Computed values

Formula, Space group, System, Method, Remark, Calculated band-gap energy [eV], lab value
Ta2HfGe2, P4/mbm, "+2% uniaxial strain along [110], other dimensions held", HSE06, -, 0.00, -
ordered Ga0.25Al0.75As0.25Sb0.75, P3m1, -, SCAN+rVV10, -, 0.00, -
GaBi2SbTe6, Pm, -, HSE06, doubtful, 0.26, -
InBN2, P-6m2, -, rev-vdW-DF2, -, 0.00, -
Ti3Co3Si2Ge, P-6, -, rSCAN, -, 0.00, -
CrTiWC3, P3m1, -, r2SCAN-L, -, 0.00, -
ordered Sn0.5Ge0.5Se0.125S0.125Te0.75, Pm, -2% biaxial strain in the (001) plane, HSE06, -, 0.26, -
Ag2HgSiSTe3, Cm, -, HSE06, -, 1.12, -
B11 CuTi, -, +1.5% shear strain between [001] and [100], HSE06, -, 0.00, -
NbOBrI2, C2/m, -0.5% biaxial strain in the (010) plane, vdW-DF-C09, -, 0.60, -
alpha-GeS, -, +3.6% shear strain between [100] and [010], vdW-DF2, -, 1.58, "unstrained GeS (orthorhombic, Pnma): band gap = 1.8 eV"
Ru5PdGe3, Amm2, on the lattice of PdPt5Ge3, r²SCAN, -, 0.00, -
ordered GaP0.25As0.25Sb0.5, Amm2, at 1.5 GPa, sX-LDA, -, 0.43, -
Hf2Pt2GaBi, Cm, -, r²SCAN, doubtful, 0.77, -
Ga4Pd2Sc, R-3m, -1% uniaxial strain along [11-20], GGA-PBEsol, -, 0.00, -
beta-MoB2, R-3m, -, TPSS, -, 0.00, "MoB2 (hexagonal, P6/mmm): band gap = 0 eV (metallic, no gap)"